Computed values

AlBrS [#12] by optPBE-vdW → theoretical widest band gap in the vicinity of the Fermi level 3.220 eV, theoretical occupied-unoccupied gap 3.220 eV
cubic AsB [#216] by v2-sregTM → theoretical widest band gap in the vicinity of the Fermi level 1.215 eV, theoretical occupied-unoccupied gap 1.215 eV; vs expt.: band gap 1.81 eV (cubic)
Al3Ga2In3P8 [#6], neutral O interstitial, 32 atoms/cell by r²SCAN → theoretical widest band gap in the vicinity of the Fermi level 1.477 eV, theoretical occupied-unoccupied gap 1.477 eV
SeTeZn2 [#156], neutral Te self-interstitial, 36 atoms/cell by MGGAC → theoretical widest band gap in the vicinity of the Fermi level 1.787 eV, theoretical occupied-unoccupied gap 1.787 eV; vs expt.: undoped ZnSe0.5Te0.5 (alloy, F-43m): band gap 2.12 eV
S5Se5Sn3Zr2 [#156], neutral Se vacancy (site 1 of 5), 45 atoms/cell by LDA → theoretical widest band gap in the vicinity of the Fermi level 0.268 eV, theoretical occupied-unoccupied gap 0.268 eV
Ba2Mg2Sb3 [#2] by HISS → theoretical widest band gap in the vicinity of the Fermi level 0.882 eV, theoretical occupied-unoccupied gap 0.882 eV
Cd2Zn2SSe3 [P3m1], neutral H interstitial, 32-atom cell by HSE06 → theoretical widest band gap in the vicinity of the Fermi level 1.776 eV, theoretical occupied-unoccupied gap 0.000 eV
Cu2MoO5 [#12], neutral O vacancy (4-fold site), 32 atoms/cell by HSEsol (remark: doubtful) → theoretical widest band gap in the vicinity of the Fermi level 0.732 eV